Computed values

## intermetallic Mn2Co2AlIn3 (No. 69)
PBE results
mean In–neighbor distance (8 nearest neighbors): 2.731 angstrom